Computed values

Al2TeSe [P-6m2]
functional: HSE06 hybrid DFT
calculated band gap: 1.39 eV

orthorhombic Sb₂Se₃, Si-on-Sb substitution (5-fold site), 12.5% Si doping
functional: mBJ
calculated largest energy gap near the Fermi level: 0.446 eV
calculated HOMO-LUMO energy gap ΔEHL: 0.000 eV
experimental value: undoped Sb2Se3 (orthorhombic, Pnma): band gap 1.2 eV